With r2SCAN with semicore states, we obtain for an O atom (bonded to 2 Ga and 1 Zn at 1.84 to 1.93 Å) in low-density a-InGaZnO4 (ρ = 5.24 g/cm³) (defect-free, melt-quenched sample 5) (remark: such values missed their lab check; a learned potential made the glass) a ¹⁷O quadrupolar coupling constant C_Q of 5.52 MHz.